Computed values

Q: What does r²SCAN+rVV10 give for EtSH adsorbed on diamond(100)-(2×1), with one H on each dimer atom (coverage 0.99 per nm², intact)?
A: The minimum nonbonded S(ads)···H(surf) distance is 2.90 Å.

Task: estimate the r²SCAN+rVV10 result for β-Si3N4(0001) with 6.0 Si-H and 6.0 NH per nm² and adsorbed H2S (coverage 0.67 per nm², intact).
Answer: minimum nonbonded S(ads)···H(surf) distance 2.74 Å and largest change in d(S–H) from the free to the adsorbed molecule 0.001 Å

Q: What does r²SCAN+rVV10 give for MeSH adsorbed on Si0.5Ge0.5(100)-(2×1), with one H on each dimer atom (coverage 0.82 per nm², intact) (remark: one random arrangement of the alloy)?
A: The minimum nonbonded S(ads)···H(surf) distance is 3.04 Å, the largest change in d(C–H) from the free to the adsorbed molecule is 0.003 Å, the largest change in d(S–C) from the free to the adsorbed molecule is -0.003 Å and the largest change in d(S–H) from the free to the adsorbed molecule is 0.001 Å.